Calculated properties

Formula  System  Functional  Remark  Result
amorphous SiO2 with 4.1 OH per nm²  etch step (*O)Si(OH)3 + H2O(g) + H2O(g) → *OH + H2O(g) + Si(OH)4(g) (H2O breaking the last Si-O back bond, with a second H2O as the proton's relay; once the site has reacted with 2 H2O), at the Si that starts bonded to O at 1.62, O at 1.63, O at 1.63 and O at 1.63 Å, whose 1.63 Å bond breaks, 1.45 nm² cell  transition-state theory on HSE06-D3(BJ)//r²SCAN+rVV10 with a ωB97M-V cluster correction  r2SCAN+rVV10 missed its lab check on barriers; one patch of a glass that a learned potential made; one site of one small amorphous model; the products lie above the transition state; the saddle may be that of another motion; the surface is metastable, as it has a lower form  common logarithm of the rate coefficient in s⁻¹ for crossing the barrier from the adsorbed state at 25 °C -18.3; common logarithm of the rate coefficient in s⁻¹ for crossing the barrier from the adsorbed state at 250 °C -5.6; common logarithm of the rate coefficient in s⁻¹ for crossing the barrier from the adsorbed state at 600 °C 1.1
α-Al2O3(0001), hydroxylated, 15.3 bridging OH groups/nm²  reaction O-H* + [Cu(iPr-amd)]2 → O-Cu2(iPr-amd)* + HiPr-amd (first ligand exchange; iPr-amd = N,N'-diisopropylacetamidinato), surface cell area 1.37 nm²  transition-state theory on HSE06-D3(BJ)//r²SCAN+rVV10  r2SCAN+rVV10 missed its lab check on barriers; the products lie above the transition state  log10 of the rate coefficient in s⁻¹ for crossing the barrier out of the adsorbed state at 100 °C -8.5; log10 of the rate coefficient in s⁻¹ for crossing the barrier out of the adsorbed state at 200 °C -4.0; log10 of the rate coefficient in s⁻¹ for crossing the barrier out of the adsorbed state at 300 °C -1.1; log10 of the rate coefficient in s⁻¹ for crossing the barrier out of the adsorbed state at 400 °C 0.9
clean silicon(001)-2×1 with its top two layers of germanium  reaction SiH4(g) → SiH3* + H* (dissociative adsorption) at the two atoms of one dimer (bare Ge and bare Ge), surface cell area 2.36 nm²  transition-state theory on r²SCAN+rVV10  this method missed its lab check on barriers  log10 of the rate coefficient in s⁻¹ for crossing the barrier out of the adsorbed state at 400 °C 7.0; log10 of the rate coefficient in s⁻¹ for crossing the barrier out of the adsorbed state at 600 °C 8.1
β-Si3N4(0001) with 6.0 OH and 6.0 NH per nm²  etch step (*N)2(*NH)SiF + HF(g) + HF(g) → (*N)(*NH)SiF2 + *NH + HF(g) (HF breaking the Si-N back bond (to *N), with a second HF as the proton's relay), 1.50 nm² cell  transition-state theory on r²SCAN+rVV10  this method missed its lab check on barriers; the surface is metastable, as it has a lower form  common logarithm of the rate coefficient in s⁻¹ for crossing the barrier from the adsorbed state at 25 °C -8.0; common logarithm of the rate coefficient in s⁻¹ for crossing the barrier from the adsorbed state at 250 °C 0.5; common logarithm of the rate coefficient in s⁻¹ for crossing the barrier from the adsorbed state at 600 °C 4.9
Ge(001)-(2×1) with no spectator adsorbates around the reaction site  reaction SnH2* → SnH* + H* (decomposition of an adsorbed fragment; the group's H moves to a surface Ge atom that is two bonds from its site) bridging the two atoms of one dimer (Ge and Ge), surface cell area 2.56 nm²  transition-state theory on HSE06-D3(BJ)//r²SCAN+rVV10  r2SCAN+rVV10 missed its lab check on barriers  log10 k (k in s⁻¹) at 300 °C 8.0; log10 k (k in s⁻¹) at 400 °C 8.7; log10 k (k in s⁻¹) at 500 °C 9.1
clean Si(001)-2×1  reaction H2S(g) → SH* + H* (dissociative adsorption) at facing atoms of two dimer rows (bare Si and bare Si), 2.36 nm² cell  transition-state theory on r²SCAN+rVV10  this method missed its lab check on barriers; a state with two lone dangling bonds may have a lower, spin-polarized form  log10 of the rate coefficient in s⁻¹ for crossing the barrier out of the adsorbed state at 400 °C 11.5; log10 of the rate coefficient in s⁻¹ for crossing the barrier out of the adsorbed state at 600 °C 11.8; log10 of the rate coefficient in s⁻¹ for crossing the barrier out of the adsorbed state at 800 °C 11.9; log10 of the rate coefficient in s⁻¹ for crossing the barrier out of the adsorbed state at 1000 °C 12.1